DFT results

Within rSCAN, Cd2Bi2Te5 (space group P-3m1) (remark: doubtful) is found to have an average DOS within approximately ±0.2 eV of the Fermi level of 0.063 states/eV per atom.
Within PET-MAD-S 1.6 (machine-learned potential), V2N (space group I41/amd) is found to have a Hill-averaged shear modulus G$_H$ of 104.8 GPa, an E$_{VRH}$ of 274.7 GPa, an elastic tensor component C$_{11}$ of 486.8 GPa, an elastic tensor component C$_{12}$ of 190.9 GPa, an elastic tensor component C$_{13}$ of 124.1 GPa and an elastic tensor component C$_{33}$ of 365.5 GPa.
AlBN$_2$ (space group P3m1) was studied in PW91, where its volume per atom equals 8.4 Å^3/atom.
Within WC, CaMgTe2 (space group P3m1) (+3.6% biaxial strain in the (0001) plane) is found to have a theoretical E$_g$ of 1.83 eV.